First-principles data

diamond (C), oxygen–oxygen defect pair (O_{C}–O_{C}), charge -1, spin 1/2, about Cs symmetry, nucleus: C with 4 C at 1.48 to 1.55 Å, 1.48 Å from the atom with the most spin, mean of 2 alike by DD-PBE0 on HSE06 geometries => isotropic ¹³C hyperfine coupling constant -24.3 MHz, dipolar part of the ¹³C hyperfine interaction, (A∥ − A_iso)/2 1.15 MHz, spin density integrated over the atom's Voronoi cell -0.003 electrons
cluster of 5 indium atoms on an octahedrally coordinated (1T) HfS2 monolayer, lowest form found, unreacted with the surface by PBEsol (remark: the same calculation in r2SCAN+rVV10 missed its lab check; a larger cell may hold a lower, longer shape) => binding energy per atom relative to isolated adatoms (positive = bound) -0.20 eV, energy to remove one atom from the cluster as an isolated adatom -0.37 eV, cluster binding energy per atom with respect to atoms in vacuum (> 0 if bound) 2.31 eV, E_3 + E_2 − EN (adsorbed clusters, N the total number of atoms) -0.46 eV
substitutional P on the C site with added H near the SiO2/4H-SiC{0001} interface, 3.8 Å into the 4H-SiC from interface 1, the Si face, (0001), of 4H-SiC against SiO2 by HSE06 (remark: one site in one model; this method missed its lab check) => 1H isotropic hyperfine interaction at the main spin-bearing atom, charge state +1 778.7 MHz
O atom in an interstitial position near the boundary between monoclinic HfO2(001) and amorphous SiO2, 0.3 Å into the monoclinic HfO2 from interface 2, bonded to 2 O at charge +2, bonded to 2 Hf + 1 Si at charge -2 by HSE06 (remark: one site in one model; the defect moves or rebonds away from this site; its depth differs with its charge; this method missed its lab check; includes rebonding) => vertical level above the valence band of monoclinic HfO2, charge +2 to +1 5.30 eV, Franck-Condon relaxation energy in charge state +1 after the vertical transition from +2 4.74 eV, ΔQ between the relaxed geometries of charge states +2 and +1 12.0 amu^½ Å
alpha-Ti [P63/mmc], Pd migration by the vacancy mechanism, path: the lowest for long-range travel within one plane, on Ti's site, paired with a vacancy of Ti by RPBE (remark: a rival form or path lies close; the same calculation in PBEsol missed its lab check) => minimum eigenvalue of ΔPij = Pij(saddle) − ⟨Pij(ground state)⟩, averaged over orientations, P being the elastic dipole tensor (positive for expansion) -2.1 eV, intermediate principal value of the saddle-point elastic dipole tensor relative to the orientation-averaged ground state (positive = expansive) 1.2 eV, largest principal value of the saddle-point elastic dipole tensor relative to the orientationally averaged ground-state dipole tensor (positive for lattice expansion) 4.8 eV
InP (space group F-43m) doped with Sn to 1.2×10²¹ cm⁻³ (6.25% substitution of P), periodic array of neutral dopants, at the undoped r2SCAN+rVV10 lattice, no spin-orbit coupling by HSE06 on r²SCAN geometries (remark: not checked against measurements; its carriers are neither clearly free nor bound) => CBM energy of the doped crystal relative to the pristine CBM, after alignment at the host cores 0.143 eV, unfolded spectral weight of the conduction band minimum 90 %, Sn contribution to the conduction band minimum 1.7 %
a-InGaO (In:Ga = 1:2), O atom (neighbours Ga at 1.83 Å (which has 4 O), Ga at 1.89 Å (4 O), In at 2.16 Å (4 O)), defect-free, quenched sample 4, 1 eV broadening, energy scale calibrated to ZnO's measured peak by r²SCAN with a full core hole (remark: not checked against measurements; a learned potential made the glass) => cross section at the 1st of 3 maxima in the O K-edge NEXAFS spectrum 1.23 Mb, O K-edge XAS intensity at the top of peak 2 of 3 (as a cross section) 1.17 Mb, σ_abs at the 3rd of 3 O K-edge peaks 0.41 Mb
bilayer of GaSe-type Ga2SSe (Se-Ga-Ga-S from the bottom) on GaS in AbbA BccB stacking, sites lettered from the bottom, anions in capitals, strained to a common lattice by rev-vdW-DF2 (remark: not checked against measurements) => computed band-gap energy 1.73 eV
Mn in place of Mo at the MoSi2(110) (tetragonal) / TaN(0001) (WC-type, Ta-terminated) coincidence interface, one solute atom per 0.71 nm², matched at 4:9 surface cells, rotated by 0.1°, TaN strained by 2.8% and 2.5% by r2SCAN (remark: this method missed its lab check; an idealized interface, with no sites tried inside the TaN; the host has moments that may be an artifact; the conductor would break within itself first) => Δ(2γ_int) per solute atom in the Rice-Wang model, solute on the TaN fracture surface (negative = embrittling) 1.06 eV, ΔW_sep/A, solute on the TaN fracture surface 0.24 J m⁻²
InAl3P4 [P-43m], B on P's site, an ordered alloy by r2SCAN (remark: the spin is unsure) => no. of unpaired electrons for defect charge +1 3, no. of unpaired electrons for defect charge -1 1, no. of unpaired electrons for defect charge -2 0.0, local magnetic moment on the B atom in charge state +1, within its PAW sphere 0.65 μ_B, local magnetic moment on the B atom in charge state -1, within its PAW sphere 0.20 μ_B
monoclinic HfO2 [P21/c], C on O's site next to La on Hf's site, on the O site with 4 Hf neighbours at a mean 2.20 Å, net spin 0 μB at charge -1 and 1 μB at charge -2, in a metastable form at charge -1 by HISS (remark: a lower electronic state was found; such barriers missed their lab check, and real ones can be far lower) => classical activation energy for electron capture at charge -1, from the CC diagram 1.66 eV, electron capture barrier from Marcus theory (initial charge state -1) 1.58 eV
amorphous In-Ga-Zn oxide (In:Ga:Zn = 3:1:1), O atom (neighbours Ga at 1.94 Å (which has 4 O), Zn at 2.06 Å (4 O), In at 2.20 Å (5 O), In at 2.40 Å (5 O); 2.63 Å from the defect) at an O vacancy (charge +2; the missing O was bonded to 3 In; nearest metals In at 2.2 Å, In at 2.5 Å, In at 3.1 Å, Ga at 3.5 Å and In at 3.5 Å), 1 eV broadening, energy scale calibrated to ZnO's measured peak by LAK with a full core hole on r²SCAN geometries (remark: such values missed their lab check; a learned potential made the glass) => O K-edge XANES onset energy at σ = 0.25 Mb 531.36 eV, O K-edge XAS centroid (528–548 eV) 538.24 eV, O K-edge XANES peak energy (peak 1 of 3) 534.1 eV, E_peak (O K-edge XAS, 2nd of 3 peaks) 538.4 eV, E_peak (O K-edge absorption, peak 3 of 3) 541.6 eV